First-principles data

formula; symmetry; case; functional; remark; result
cubic boron arsenide; -; F_As center, 1 x 10^20 uncharged defects per cm³, fluorine relaxed away from the ideal site; PBEsol (partly with r²SCAN force constants) + T-matrix and Boltzmann transport; "the same calculation in r2SCAN missed its lab check; from a small supercell, whose images affect the defect strongly"; "lattice thermal conductivity at 300 K (free paths limited by boundaries to 20 nm) 15.2 W/(m K); lattice thermal conductivity at 300 K (free paths limited by boundaries to 100 nm) 31.5 W/(m K); lattice thermal conductivity at 300 K (free paths limited by boundaries to 1000 nm) 50.2 W/(m K)"
BN; F-43m; Hf on B's site, charge +1, no free-carrier scattering, 1e20 defects/cm³; PBEsol (partly with r²SCAN force constants) + T-matrix and Boltzmann transport; "the same calculation in r2SCAN missed its lab check on dopants that give free carriers; the defect's scattering is probably a little low; from a small supercell, whose images affect the defect strongly"; "mean phonon-defect scattering rate (3 THz) 130 ns⁻¹; mean phonon-defect scattering rate (4 THz) 420 ns⁻¹; mean phonon-defect scattering rate (6 THz) 54 ns⁻¹; mean phonon-defect scattering rate (8 THz) 59 ns⁻¹; mean phonon-defect scattering rate (12 THz) 110 ns⁻¹; mean phonon-defect scattering rate (16 THz) 120 ns⁻¹"